Simulation summary

[r2SCAN meta-GGA] Cs4Be3O5 in C2/c: nearest-neighbour bond length d(Be–O) = 1.53 Å, nearest-neighbour bond length d(Cs–O) = 2.89 Å
[r2SCAN+rVV10] C20H15ClN2O in P-1: nearest-neighbour bond length d(H–N) = 1.02 Å, nearest-neighbour bond length d(C–H) = 1.08 Å, nearest-neighbour bond length d(C–O) = 1.22 Å, nearest-neighbour bond length d(C–N) = 1.35 Å, shortest C–C bond length = 1.37 Å, nearest-neighbour bond length d(H–Cl) = 1.98 Å
[r2SCAN meta-GGA] Ge2 Mg1 Rh2 in I4/mmm: nearest-neighbour bond length d(Rh–Ge) = 2.42 Å, nearest-neighbour bond length d(Mg–Ge) = 3.15 Å
[r2SCAN meta-GGA] W2Ni21B6 in Fm-3m: nearest-neighbour bond length d(Ni–B) = 2.04 Å, shortest Ni–Ni bond length = 2.33 Å, nearest-neighbour bond length d(W–Ni) = 2.40 Å
[r2SCAN meta-GGA] Mn4 Rh1 V5 in P4/mmm: nearest-neighbour bond length d(V–Mn) = 2.57 Å, nearest-neighbour bond length d(V–Rh) = 2.64 Å
[r2SCAN meta-GGA] Pa2OF8 in C2/m: nearest-neighbour bond length d(Pa–F) = 2.02 Å, nearest-neighbour bond length d(Pa–O) = 2.07 Å
[r2SCAN+rVV10] Cl8 Cs1 Pu1 Sr2 in Pmmm: nearest-neighbour bond length d(Pu–Cl) = 2.79 Å, nearest-neighbour bond length d(Sr–Cl) = 2.90 Å, nearest-neighbour bond length d(Cs–Cl) = 3.23 Å
[r2SCAN meta-GGA] HoRuB2 in Pnma: shortest B–B bond length = 1.75 Å, nearest-neighbour bond length d(Ru–B) = 2.23 Å, nearest-neighbour bond length d(Ho–B) = 2.61 Å
[r2SCAN+rVV10] Au1 K1 P1 S1 Se2 in C2/m: nearest-neighbour bond length d(P–S) = 1.98 Å, nearest-neighbour bond length d(P–Se) = 2.23 Å, nearest-neighbour bond length d(Au–Se) = 2.41 Å, nearest-neighbour bond length d(K–S) = 3.27 Å
[r2SCAN+rVV10] C10H22Cl4N2Pt in P2_1/c: nearest-neighbour bond length d(N–H) = 1.03 Å, nearest-neighbour bond length d(H–C) = 1.09 Å, nearest-neighbour bond length d(Pt–Cl) = 2.31 Å
[r2SCAN meta-GGA] CeZn2 in Imma: shortest Zn–Zn bond length = 2.60 Å, nearest-neighbour bond length d(Ce–Zn) = 3.11 Å
[r2SCAN+U] Cr2 O8 Sc1 Y1 in F222: nearest-neighbour bond length d(Cr–O) = 1.69 Å, nearest-neighbour bond length d(Sc–O) = 2.20 Å, nearest-neighbour bond length d(Y–O) = 2.26 Å